When PbTe<sub>3</sub>Zn<sub>2</sub> in P3m1 is calculated with rev-vdW-DF2, the enthalpy of formation is -0.3 eV per atom.